| Formula | System | Theory | Remark | Fermi level, counted upwards from the conduction band minimum, at which the ion takes two electrons and parts into a neutral O vacancy and a distant ion (charge +1) [eV] |
|---|---|---|---|---|
| Cl on O's site in amorphous InGaZnO4 of low density (5.24 g/cm³) | at an O site originally bonded to Ga at 1.82 Å, Zn at 1.90 Å, In at 2.11 Å | DD-PBE0 | a learned potential made the glass; not checked against measurements; one site in one model | -0.63 |